Calculated properties

Within LAK on r2SCAN geometries, a Zn atom (neighbours O at 1.93, 1.94, 1.98 and 2.02 Å; nearest metal In at 2.93 Å; 3.76 Å from the defect) at an O vacancy (charge +2; the missing O was bonded to 2 In and 2 Zn; nearest metals Zn at 1.6 Å, Zn at 1.9 Å, In at 2.5 Å, In at 2.6 Å and Ga at 3.0 Å) in a-InGaZnO4 (cooling rate 270 K/ps) (remark: such values missed their lab check; a learned potential made the glass; includes a lasting rearrangement of the glass) is found to have a ⁶⁷Zn quadrupolar coupling constant C_Q of 25.6 MHz and an EFG asymmetry parameter η of 0.25.